Relaxed structures from a DFT study of interstitial H near the interface of amorphous HfO2 on monolayer WS2

They can include metastable forms and reference structures, such as a clean host or a free molecule. Learned potentials proposed many of the starting structures, and made any amorphous part.

A periodic cell (H9Hf46O96S32W16, charge -1), relaxed in r2SCAN+rVV10:
199
Lattice="12.6808 0 0 0 10.9819 0 0 0 19.6542" pbc="T T T"
S 1.344 1.236 1.532
S 4.494 1.238 1.539
S 7.664 1.236 1.507
S 10.859 1.236 1.527
S 6.071 3.982 1.517
S 9.27 3.971 1.502
S 12.449 3.975 1.517
S 1.353 6.724 1.522
S 7.661 6.72 1.516
S 10.857 6.72 1.486
S 2.936 9.483 1.534
S 6.084 9.474 1.549
S 9.267 9.491 1.506
S 12.456 9.48 1.497
S 2.919 3.975 1.555
S 4.483 6.739 1.556
W 10.864 8.555 3.045
W 2.917 0.323 3.111
W 6.088 0.324 3.097
W 9.257 0.328 3.075
W 12.44 0.312 3.088
W 1.336 3.06 3.111
W 4.508 3.065 3.108
W 7.674 3.072 3.064
W 10.854 3.075 3.081
W 2.92 5.81 3.112
W 6.087 5.811 3.087
W 9.263 5.81 3.055
W 12.439 5.813 3.072
W 1.345 8.555 3.081
W 4.508 8.562 3.115
W 7.679 8.556 3.075
S 10.833 1.239 4.643
S 7.675 1.25 4.643
S 6.108 3.985 4.649
S 9.259 3.992 4.631
S 12.428 4 4.65
S 7.689 6.726 4.631
S 10.837 6.726 4.609
S 9.278 9.454 4.603
S 12.436 9.453 4.624
S 1.316 1.223 4.665
S 4.508 1.234 4.674
S 2.928 3.981 4.68
S 1.331 6.729 4.658
S 4.518 6.723 4.668
S 2.914 9.466 4.67
S 6.11 9.472 4.668
H 9.069 10.097 6.716
H 11.214 7.45 7.036
O 2.492 2.032 7.238
H 9.049 3.393 7.188
O 12.074 2.571 7.345
O 11.916 10.654 7.29
O 12.111 7.514 7.386
O 9.172 10.793 7.375
H 6.296 5.418 7.469
Hf 10.745 1.189 7.608
O 1.605 4.767 7.617
O 6.698 6.299 7.582
O 3.648 6.636 7.629
O 5.339 3.882 7.813
O 4.32 9.805 7.822
O 8.961 2.793 7.948
O 1.912 9.787 7.984
Hf 3.111 0.522 8.338
O 5.189 1.097 8.275
Hf 3.608 4.748 8.287
Hf 1.054 2.855 8.36
O 11.011 4.954 8.366
Hf 12.656 9.283 8.444
O 7.58 8.984 8.474
Hf 0.097 5.812 8.565
Hf 3.259 8.235 8.64
Hf 6.603 2.588 8.689
Hf 5.994 10.21 8.862
O 1.299 7.508 9.051
O 7.528 0.68 9.277
O 1.031 1.131 9.34
Hf 7.211 7.062 9.278
O 9.107 6.409 9.425
O 10.701 8.847 9.412
Hf 9.103 10.069 9.443
O 10.496 0.714 9.504
O 2.991 3.219 9.591
O 7.485 4.379 9.591
O 5.312 8.117 9.579
Hf 9.61 4.364 9.651
O 0.608 4.267 9.915
O 3.721 5.58 10.162
O 3.184 0.218 10.329
O 12.172 6.537 10.427
O 0.476 9.7 10.394
O 5.963 2.529 10.553
O 11.14 3.17 10.63
O 3.06 8.312 10.751
O 5.834 10.574 10.796
Hf 10.192 7.34 10.936
O 8.426 8.545 10.851
O 8.584 2.644 11.061
O 6.499 6.235 11.102
Hf 1.143 0.545 11.245
Hf 0.894 7.901 11.178
Hf 4.626 7.016 11.316
Hf 10.352 1.547 11.425
Hf 2.932 4.035 11.445
O 10.253 5.327 11.391
O 8.913 10.917 11.374
Hf 7.132 1.077 11.477
Hf 6.841 4.166 11.584
Hf 12.204 4.69 11.644
O 1.527 5.516 11.938
Hf 4.075 10.251 11.873
O 1.771 2.36 12.105
O 11.63 8.276 12.07
O 12.059 0.771 12.317
O 4.873 4.252 12.289
O 5.211 8.636 12.505
O 2.147 10.351 12.529
Hf 8.271 9.298 12.801
O 4.615 0.701 13.037
O 8.203 4.692 13.043
O 9.31 7.405 12.959
O 1.57 7.968 13.015
O 6.878 2.462 13.072
O 3.78 6.58 13.138
O 7.164 10.898 13.234
O 9.812 1.679 13.389
O 12.296 3.64 13.399
O 12.19 6.195 13.529
O 2.761 4.097 13.688
O 9.914 9.806 13.718
Hf 1.842 6.172 13.975
Hf 11.147 7.969 13.999
Hf 1.304 2.663 14.16
O 6.01 5.975 14.186
O 12.377 9.602 14.219
Hf 8.561 3.054 14.325
O 7.166 8.311 14.326
Hf 11.128 0.344 14.376
Hf 4.627 4.516 14.442
Hf 8.036 6.316 14.377
Hf 5.062 7.798 14.385
Hf 1.677 9.569 14.393
Hf 5.933 0.958 14.495
O 1.733 0.667 14.715
O 3.655 9.246 14.877
O 4.77 2.56 15.148
Hf 11.559 4.95 15.131
O 9.941 6.279 15.137
O 0.932 4.743 15.313
O 12.428 1.825 15.428
O 10.231 3.467 15.425
O 1.481 7.646 15.372
O 7.79 4.548 15.528
O 3.471 5.949 15.46
O 7.505 1.868 15.585
O 5.846 10.402 15.774
H 11.298 10.057 15.899
O 10.02 0.91 15.965
O 2.247 2.752 16.127
O 11.862 7.07 16.074
O 9.318 8.919 16.16
O 7.776 6.93 16.423
O 5.289 7.889 16.409
O 5.251 4.579 16.594
O 1.51 9.826 16.63
Hf 7.222 8.99 16.731
Hf 1.242 0.893 16.776
Hf 3.992 9.67 16.885
Hf 11.197 2.361 17.116
Hf 4.221 2.621 17.116
O 11.819 4.417 17.145
Hf 9.976 7.276 17.09
Hf 0.728 7.942 17.159
O 3.31 0.657 17.318
Hf 1.238 4.207 17.283
Hf 7.137 5.137 17.327
Hf 3.801 6.208 17.426
Hf 10.291 10.404 17.38
O 12.042 0.424 17.648
Hf 7.752 1.696 17.571
O 8.105 10.677 17.594
O 1.534 6.18 17.797
O 3.088 8.114 17.798
O 5.757 1.711 17.922
O 0.544 2.494 18.042
O 3.219 4.236 18.05
O 11.395 8.592 17.96
O 9.168 5.689 18.17
O 5.651 9.533 18.226
O 9.725 1.77 18.304
O 7.647 3.566 18.294
O 8.517 8.29 18.431
H 9.582 4.901 18.537
O 5.644 6.225 18.527
H 5.896 10.382 18.623
H 5.824 7.095 18.908
H 8.237 7.729 19.163

A periodic cell (H9Hf46O96S32W16, net moment 1 μB), relaxed in r2SCAN+rVV10:
199
Lattice="12.6808 0 0 0 10.9819 0 0 0 19.6542" pbc="T T T"
S 1.21 1.347 1.531
S 4.367 1.351 1.533
S 7.512 1.371 1.463
S 2.784 4.083 1.543
S 5.957 4.094 1.514
S 9.149 4.079 1.534
S 12.309 4.074 1.532
S 1.222 6.822 1.513
S 10.723 6.806 1.509
S 4.37 6.854 1.532
S 7.557 6.854 1.509
S 2.814 9.595 1.517
S 5.973 9.603 1.544
S 12.333 9.583 1.515
S 10.714 1.333 1.58
S 9.154 9.628 1.585
W 2.784 0.436 3.1
W 12.342 0.4 3.1
W 5.976 0.46 3.097
W 9.017 0.515 3.11
W 1.208 3.168 3.113
W 4.378 3.182 3.093
W 7.536 3.165 3.079
W 10.726 3.185 3.113
W 2.8 5.92 3.09
W 5.971 5.933 3.071
W 9.129 5.923 3.079
W 12.31 5.915 3.084
W 10.781 8.624 3.075
W 1.233 8.654 3.072
W 4.389 8.683 3.093
W 7.545 8.67 3.09
S 5.968 4.111 4.638
S 1.226 6.831 4.649
S 4.395 6.843 4.642
S 7.552 6.845 4.64
S 10.713 6.815 4.644
S 12.344 9.547 4.629
S 9.162 9.58 4.601
S 1.202 1.334 4.671
S 10.7 1.327 4.661
S 4.375 1.352 4.659
S 7.491 1.395 4.724
S 2.809 4.098 4.666
S 9.121 4.101 4.656
S 12.311 4.107 4.666
S 2.802 9.574 4.654
S 5.974 9.594 4.666
H 8.993 10.124 6.676
H 11.295 7.47 6.907
H 8.982 3.418 7.135
O 2.515 2.097 7.228
O 12.041 2.61 7.347
O 11.912 10.711 7.265
H 6.302 5.44 7.417
O 12.146 7.554 7.357
O 9.159 10.772 7.374
Hf 10.704 1.225 7.508
O 1.605 4.797 7.606
O 6.72 6.307 7.561
O 3.656 6.634 7.663
O 5.347 3.897 7.805
O 4.328 9.833 7.813
O 8.931 2.846 7.923
O 1.921 9.828 7.961
Hf 3.126 0.573 8.31
O 5.2 1.123 8.268
Hf 1.033 2.889 8.32
Hf 3.606 4.734 8.272
O 11.026 5.028 8.323
Hf 12.662 9.329 8.381
Hf 0.12 5.861 8.547
O 7.593 8.978 8.497
Hf 6.62 2.616 8.65
Hf 3.261 8.266 8.608
Hf 6.008 10.223 8.833
O 1.305 7.554 9.05
O 7.524 0.691 9.268
O 1.058 1.153 9.288
Hf 7.236 7.04 9.258
O 10.461 0.753 9.43
O 9.15 6.463 9.43
O 10.739 8.864 9.429
Hf 9.131 10.066 9.409
O 2.99 3.206 9.592
O 7.502 4.445 9.568
Hf 9.637 4.433 9.588
O 5.326 8.107 9.555
O 0.582 4.286 9.868
O 3.762 5.534 10.173
O 3.187 0.224 10.32
O 0.451 9.753 10.343
O 5.986 2.565 10.529
O 12.222 6.567 10.457
O 11.14 3.213 10.572
O 3.08 8.331 10.728
O 5.811 10.577 10.773
O 8.477 8.546 10.875
O 8.572 2.674 11.02
Hf 10.249 7.37 10.965
O 6.526 6.245 11.111
Hf 1.186 0.557 11.168
Hf 4.648 7.014 11.244
Hf 0.888 7.992 11.152
Hf 10.325 1.596 11.308
O 8.91 10.938 11.339
Hf 7.128 1.077 11.419
O 10.28 5.354 11.38
Hf 3.023 3.982 11.451
Hf 6.9 4.183 11.56
Hf 12.233 4.689 11.616
Hf 4.063 10.222 11.846
O 1.566 5.379 11.951
O 1.824 2.312 12.102
O 12.058 0.786 12.209
O 11.669 8.303 12.154
O 4.952 4.216 12.313
O 5.239 8.615 12.49
O 2.094 10.258 12.468
Hf 8.303 9.313 12.77
O 4.569 0.684 13.028
O 9.332 7.411 13.028
O 1.573 7.883 12.987
O 6.912 2.449 13.07
O 8.246 4.7 13.071
O 3.802 6.524 13.082
O 7.153 10.881 13.185
O 9.837 1.741 13.301
O 12.345 3.6 13.378
O 12.233 6.166 13.588
O 9.971 9.833 13.608
O 2.843 4.015 13.703
Hf 1.866 6.062 13.938
Hf 11.205 0.382 14.125
Hf 1.362 2.607 14.13
Hf 11.14 7.958 14.118
O 6.086 5.967 14.198
Hf 8.577 3.044 14.317
Hf 5.017 7.716 14.302
Hf 1.667 9.459 14.337
Hf 5.934 0.949 14.424
Hf 4.713 4.465 14.437
Hf 8.109 6.32 14.407
O 7.215 8.346 14.399
O 12.326 9.623 14.535
O 1.744 0.555 14.667
O 3.628 9.16 14.813
Hf 11.633 4.859 15.123
O 4.811 2.522 15.158
O 10.029 6.213 15.179
O 1.002 4.609 15.322
O 1.538 7.536 15.311
O 12.458 1.754 15.356
O 10.256 3.354 15.446
O 3.551 5.873 15.434
O 7.531 1.849 15.598
O 7.886 4.594 15.561
O 5.72 10.39 15.685
O 10.135 0.664 15.764
O 10.148 8.791 16.011
O 2.265 2.59 16.113
O 12.052 6.792 16.217
O 5.291 7.833 16.322
Hf 7.03 8.95 16.522
O 5.36 4.545 16.611
O 7.961 7.067 16.567
O 1.695 9.673 16.641
Hf 1.263 0.716 16.701
Hf 3.935 9.562 16.828
Hf 11.23 2.209 16.995
Hf 4.238 2.443 17.109
O 11.873 4.22 17.139
Hf 10.263 7.13 17.163
Hf 1.073 7.7 17.197
O 3.33 0.548 17.305
Hf 1.27 3.987 17.282
Hf 10.144 10.391 17.336
O 8.031 10.529 17.284
O 12.042 0.068 17.404
Hf 7.261 5.144 17.368
Hf 3.906 5.958 17.43
Hf 7.697 1.626 17.576
O 1.753 5.905 17.789
O 3.158 7.912 17.758
O 5.771 1.582 17.977
O 0.495 2.234 17.966
O 3.296 3.989 18.038
O 9.74 1.405 18.144
O 5.655 9.418 18.134
O 7.782 3.493 18.2
O 9.229 5.681 18.242
O 11.991 7.928 18.331
O 9.496 8.641 18.433
O 5.725 6.159 18.515
H 5.867 10.231 18.614
H 9.582 4.954 18.77
H 5.854 6.933 19.077
H 11.888 8.383 19.178
H 9.223 8.597 19.36

A periodic cell (H9Hf46O96S32W16, charge +1), relaxed in r2SCAN+rVV10:
199
Lattice="12.6808 0 0 0 10.9819 0 0 0 19.6542" pbc="T T T"
S 1.212 1.427 1.534
S 4.371 1.428 1.526
S 7.549 1.427 1.519
S 2.788 4.162 1.541
S 5.961 4.164 1.512
S 9.15 4.156 1.532
S 12.316 4.159 1.531
S 1.22 6.906 1.509
S 4.367 6.925 1.525
S 7.553 6.922 1.499
S 10.728 6.897 1.509
S 2.804 9.675 1.512
S 5.959 9.677 1.535
S 9.125 9.698 1.546
S 12.315 9.674 1.506
S 10.726 1.435 1.556
W 2.792 0.512 3.097
W 5.961 0.517 3.093
W 9.124 0.524 3.103
W 12.314 0.504 3.095
W 1.212 3.25 3.112
W 4.384 3.255 3.091
W 7.547 3.259 3.079
W 10.732 3.266 3.112
W 2.8 6 3.089
W 5.968 6.004 3.067
W 9.132 6.003 3.069
W 12.317 5.999 3.081
W 1.222 8.739 3.064
W 7.539 8.743 3.076
W 10.731 8.738 3.056
W 4.38 8.752 3.086
S 5.97 4.185 4.639
S 1.223 6.919 4.645
S 4.393 6.917 4.641
S 7.549 6.918 4.631
S 10.712 6.914 4.622
S 9.139 9.632 4.608
S 12.318 9.631 4.615
S 2.792 9.653 4.648
S 1.202 1.409 4.664
S 4.379 1.427 4.661
S 7.535 1.439 4.662
S 10.713 1.419 4.665
S 2.813 4.175 4.665
S 9.126 4.185 4.652
S 12.316 4.191 4.667
S 5.966 9.661 4.658
H 9.002 10.115 6.704
H 11.248 7.447 6.979
O 2.514 2.066 7.217
H 9.006 3.41 7.153
O 12.054 2.589 7.323
O 11.896 10.685 7.261
H 6.309 5.419 7.422
O 12.131 7.53 7.361
O 9.152 10.788 7.379
O 6.738 6.284 7.547
Hf 10.714 1.214 7.554
O 1.607 4.777 7.604
O 3.659 6.613 7.652
O 5.349 3.876 7.797
O 4.328 9.811 7.809
O 8.943 2.818 7.924
O 1.919 9.805 7.952
Hf 3.124 0.549 8.312
O 5.201 1.1 8.263
Hf 1.039 2.867 8.319
Hf 3.609 4.715 8.274
O 11.024 5.001 8.324
Hf 12.661 9.307 8.384
O 7.596 8.963 8.487
Hf 0.119 5.835 8.554
Hf 3.26 8.242 8.604
Hf 6.617 2.596 8.659
Hf 6.006 10.201 8.835
O 1.303 7.534 9.043
O 7.523 0.673 9.275
O 1.049 1.13 9.286
Hf 7.237 7.022 9.252
O 9.149 6.439 9.428
O 10.732 8.841 9.422
Hf 9.127 10.048 9.419
O 10.478 0.723 9.457
O 5.328 8.083 9.548
O 2.989 3.181 9.586
O 7.503 4.417 9.568
Hf 9.636 4.41 9.598
O 0.58 4.26 9.867
O 3.757 5.51 10.172
O 3.18 0.2 10.32
O 0.446 9.729 10.342
O 5.981 2.545 10.534
O 12.225 6.544 10.46
O 11.139 3.187 10.576
O 3.08 8.307 10.722
O 5.807 10.553 10.773
O 8.474 8.526 10.868
O 8.571 2.654 11.031
Hf 10.249 7.346 10.958
O 6.525 6.221 11.104
Hf 1.179 0.535 11.171
Hf 4.647 6.99 11.24
Hf 0.894 7.97 11.152
Hf 10.324 1.577 11.33
O 8.907 10.917 11.344
Hf 7.124 1.055 11.422
O 10.282 5.333 11.381
Hf 3.018 3.955 11.452
Hf 6.899 4.162 11.564
Hf 12.232 4.66 11.621
Hf 4.057 10.197 11.846
O 1.559 5.351 11.956
O 1.818 2.29 12.101
O 11.668 8.28 12.149
O 12.056 0.763 12.224
O 4.95 4.19 12.314
O 5.23 8.586 12.492
O 2.086 10.229 12.465
Hf 8.297 9.291 12.764
O 4.561 0.666 13.022
O 9.328 7.387 13.019
O 1.578 7.854 12.989
O 6.911 2.429 13.075
O 8.25 4.681 13.077
O 3.798 6.485 13.076
O 7.144 10.854 13.182
O 9.833 1.716 13.32
O 12.343 3.58 13.386
O 12.237 6.152 13.625
O 9.962 9.809 13.611
O 2.84 3.988 13.705
Hf 1.853 6.032 13.943
Hf 11.201 0.356 14.143
Hf 1.359 2.579 14.134
Hf 11.13 7.941 14.1
O 6.09 5.936 14.203
Hf 8.582 3.024 14.326
Hf 5.002 7.675 14.295
Hf 1.662 9.432 14.339
Hf 5.927 0.934 14.412
Hf 4.709 4.439 14.435
Hf 8.116 6.295 14.405
O 7.215 8.316 14.394
O 12.322 9.599 14.53
O 1.75 0.526 14.67
O 3.623 9.122 14.813
O 4.818 2.502 15.166
Hf 11.631 4.83 15.157
O 10.037 6.212 15.188
O 1.002 4.57 15.333
O 1.499 7.507 15.316
O 12.46 1.721 15.364
O 3.549 5.854 15.436
O 10.253 3.321 15.469
O 7.542 1.81 15.595
O 7.901 4.586 15.573
O 5.714 10.383 15.685
O 10.134 0.619 15.791
O 10.181 8.761 16.012
O 2.28 2.556 16.117
O 12.063 6.672 16.327
O 5.29 7.804 16.316
Hf 7.011 8.937 16.482
O 5.371 4.522 16.618
O 7.973 7.076 16.618
O 1.706 9.64 16.643
Hf 1.282 0.685 16.706
Hf 3.928 9.525 16.826
Hf 11.245 2.159 17.014
Hf 4.256 2.401 17.118
O 11.885 4.149 17.163
Hf 10.272 7.114 17.18
Hf 1.084 7.657 17.21
O 3.343 0.514 17.318
Hf 1.282 3.946 17.29
O 12.06 0.052 17.418
Hf 7.267 5.115 17.377
Hf 3.914 5.917 17.433
Hf 10.183 10.331 17.357
O 8.058 10.44 17.351
Hf 7.725 1.576 17.562
O 1.768 5.861 17.82
O 3.164 7.874 17.766
O 5.799 1.534 17.987
O 0.527 2.191 17.988
O 3.317 3.943 18.049
O 5.654 9.388 18.132
O 9.75 1.356 18.172
O 7.786 3.447 18.191
O 9.244 5.64 18.241
O 12.004 8.065 18.279
O 5.729 6.149 18.526
O 9.624 8.603 18.574
H 5.864 10.227 18.57
H 9.617 4.884 18.71
H 5.848 6.99 18.986
H 8.771 8.577 19.016
H 11.885 8.515 19.126

A periodic cell (H9Hf46O96S32W16, charge +1), relaxed in r2SCAN+rVV10:
199
Lattice="12.6808 0 0 0 10.9819 0 0 0 19.6542" pbc="T T T"
S 10.93 6.905 1.448
S 1.421 1.438 1.506
S 4.564 1.443 1.513
S 7.728 1.437 1.472
S 10.933 1.443 1.497
S 2.994 4.178 1.534
S 6.146 4.178 1.494
S 9.344 4.161 1.483
S 12.524 4.168 1.492
S 1.427 6.919 1.488
S 4.558 6.941 1.526
S 7.732 6.919 1.468
S 3.011 9.686 1.498
S 6.15 9.687 1.511
S 9.342 9.693 1.461
S 12.534 9.679 1.455
W 9.325 0.527 3.031
W 7.746 3.268 3.039
W 9.331 6.009 3.018
W 12.513 6.008 3.04
W 10.939 8.747 2.996
W 1.421 8.752 3.04
W 7.748 8.753 3.027
W 2.991 0.522 3.081
W 6.159 0.528 3.066
W 12.511 0.509 3.052
W 1.409 3.26 3.087
W 4.581 3.266 3.084
W 10.929 3.272 3.06
W 2.995 6.012 3.084
W 6.162 6.014 3.055
W 4.58 8.764 3.078
S 9.352 9.647 4.546
S 1.384 1.417 4.63
S 4.58 1.433 4.648
S 7.75 1.443 4.612
S 10.898 1.422 4.61
S 6.181 4.19 4.623
S 9.33 4.193 4.604
S 12.5 4.198 4.629
S 1.402 6.932 4.625
S 4.593 6.929 4.638
S 7.761 6.933 4.596
S 10.906 6.928 4.565
S 12.508 9.643 4.579
S 2.985 9.665 4.635
S 6.185 9.671 4.629
S 3.002 4.182 4.658
H 9.012 10.088 6.689
H 11.239 7.415 6.974
O 2.475 2.018 7.22
H 9.001 3.386 7.159
O 12.038 2.558 7.328
O 11.863 10.635 7.267
H 6.281 5.4 7.406
O 12.114 7.49 7.375
O 9.12 10.773 7.359
O 6.693 6.272 7.538
Hf 10.699 1.181 7.557
O 1.568 4.743 7.602
O 3.62 6.602 7.601
O 5.312 3.852 7.771
O 4.286 9.768 7.818
O 8.927 2.789 7.924
O 1.884 9.753 7.967
Hf 3.577 4.711 8.239
Hf 3.08 0.499 8.315
O 5.151 1.067 8.257
Hf 1.023 2.833 8.328
O 11 4.954 8.357
Hf 12.629 9.268 8.407
O 7.546 8.947 8.477
Hf 6.566 2.566 8.649
Hf 0.087 5.8 8.564
Hf 3.234 8.191 8.627
Hf 5.959 10.18 8.842
O 1.279 7.485 9.065
Hf 7.18 7.014 9.247
O 7.481 0.652 9.261
O 1.011 1.091 9.288
O 9.089 6.4 9.426
O 10.679 8.819 9.419
Hf 9.076 10.035 9.411
O 10.447 0.701 9.458
O 2.971 3.174 9.559
O 7.453 4.37 9.559
Hf 9.584 4.37 9.613
O 5.272 8.054 9.568
O 0.6 4.238 9.919
O 3.66 5.548 10.127
O 3.139 0.172 10.324
O 12.158 6.522 10.446
O 0.418 9.676 10.367
O 5.929 2.512 10.521
O 11.108 3.162 10.591
O 3.035 8.275 10.768
O 5.764 10.542 10.779
Hf 10.184 7.326 10.939
O 8.413 8.513 10.854
O 8.539 2.627 11.039
O 6.477 6.196 11.086
Hf 1.144 0.502 11.179
Hf 0.863 7.904 11.175
Hf 10.284 1.546 11.338
Hf 4.596 6.94 11.289
O 8.859 10.899 11.331
Hf 7.078 1.038 11.428
Hf 2.884 3.993 11.397
O 10.229 5.31 11.386
Hf 6.814 4.139 11.544
Hf 12.171 4.657 11.631
Hf 4.012 10.159 11.85
O 1.481 5.449 11.961
O 1.737 2.304 12.079
O 11.612 8.238 12.147
O 12.026 0.73 12.229
O 4.838 4.245 12.251
O 5.213 8.573 12.482
O 2.051 10.234 12.496
Hf 8.237 9.269 12.765
O 8.172 4.652 13.028
O 9.257 7.37 12.994
O 1.487 7.885 13.044
O 4.517 0.589 13.066
O 6.828 2.412 13.055
O 3.73 6.536 13.135
O 7.116 10.853 13.191
O 9.789 1.653 13.34
O 12.26 3.56 13.39
O 12.166 6.133 13.632
O 9.933 9.8 13.559
O 2.745 4.02 13.663
Hf 1.781 6.073 13.985
Hf 11.17 0.314 14.138
Hf 1.298 2.604 14.118
Hf 11.043 7.908 14.063
O 5.995 5.93 14.177
Hf 8.502 2.993 14.281
Hf 5.004 7.73 14.328
Hf 4.612 4.451 14.404
Hf 8.023 6.255 14.373
O 7.157 8.288 14.385
Hf 1.603 9.449 14.381
Hf 5.881 0.873 14.454
O 12.235 9.544 14.604
O 1.721 0.564 14.652
O 3.555 9.109 14.849
O 4.785 2.507 15.12
Hf 11.54 4.787 15.15
O 9.955 6.145 15.129
O 0.914 4.578 15.324
O 12.442 1.71 15.407
O 1.399 7.539 15.388
O 10.177 3.241 15.477
O 7.787 4.494 15.51
O 3.43 5.817 15.464
O 7.532 1.754 15.565
O 5.726 10.289 15.696
O 10.303 0.448 15.903
O 9.713 8.722 15.929
O 2.271 2.632 16.1
O 11.932 6.656 16.312
O 5.24 7.783 16.357
O 7.814 6.88 16.456
O 5.265 4.488 16.605
Hf 7.096 8.859 16.579
O 1.605 9.716 16.649
Hf 1.368 0.773 16.679
Hf 3.923 9.519 16.851
Hf 11.184 2.152 17.028
Hf 4.247 2.538 17.091
Hf 10.092 7.096 17.094
O 11.797 4.144 17.157
Hf 0.783 7.764 17.218
O 3.365 0.558 17.254
Hf 1.211 4.024 17.288
Hf 7.169 5.06 17.327
O 8.03 10.532 17.267
Hf 3.786 6.028 17.433
Hf 10.096 10.143 17.42
Hf 7.703 1.579 17.547
O 12.07 0.114 17.684
O 1.565 5.97 17.822
O 3.045 7.941 17.787
O 5.763 1.627 17.949
O 11.484 8.49 17.922
O 0.525 2.228 17.98
O 3.211 4.054 18.049
O 9.728 1.307 18.19
O 7.823 3.451 18.172
O 9.134 5.662 18.243
O 5.657 9.358 18.154
O 8.811 8.44 18.265
O 5.647 6.103 18.503
H 12.306 0.192 18.621
H 5.886 10.17 18.627
H 9.499 4.883 18.68
H 5.812 6.923 18.986
H 8.633 8.208 19.183
